{"formula": "C2N3Nb2W3", "sg": "Pm, #6", "xc": "AM05", "energy of formation [eV per atom]": -0.78}
{"formula": "NbSi4Ti2Zr", "sg": "Pmm2, #25", "xc": "PET-OMat-S (machine-learned potential)", "energy of formation [eV per atom]": -0.48}
{"formula": "AlCr2CuSe6", "sg": "R3, #146", "xc": "DFT-PBE", "remark": "doubtful: it includes the strain energy of another functional's geometry", "energy of formation [eV per atom]": -0.44}
{"formula": "ordered Sn0.2Ge0.2Si0.6", "sg": "R3m, #160", "xc": "r2SCAN+SOC", "remark": "doubtful: it includes the strain energy of another functional's geometry", "energy of formation [eV per atom]": 0.12}
{"formula": "AlGaN3Sc", "sg": "Cc, #9", "xc": "SevenNet-0+D3(BJ) (machine-learned potential)", "energy of formation [eV per atom]": -1.30}
{"formula": "ordered AlSe0.5S0.5", "sg": "P-6m2, #187", "case": "P-6m2 atomic arrangement with 0% mixed pairs", "xc": "MACE-MPA-0 (machine-learned potential)", "remark": "doubtful: it includes the strain energy of another functional's geometry", "energy of formation [eV per atom]": -0.75}
{"formula": "K2O9Ti3V", "sg": "C2/m, #12", "xc": "PBE+U", "energy of formation [eV per atom]": -3.06}
{"formula": "Co12P7Ti2", "sg": "P-6, #174", "xc": "SevenNet-0 (machine-learned potential)", "energy of formation [eV per atom]": -0.77}